Calculated properties

## Al6Sn5 [R-3c]
LMBJ results
remark: doubtful: the gap is so narrow that the bands may be inverted
electron effective mass: 0.07 m_e

## ordered In0.25Ga0.75P [P3m1], under biaxial strain of -2% in the (10-10) plane
GAM results
electron effective mass: 0.22 m_e

## Yb4P2O [I4/mmm]
r2SCAN+D4 results
electron effective mass: 0.23 m_e

## LiAgPb2S3 [Cm], on the lattice of NaLiPb2S3
PBEsol results
electron effective mass: 0.37 m_e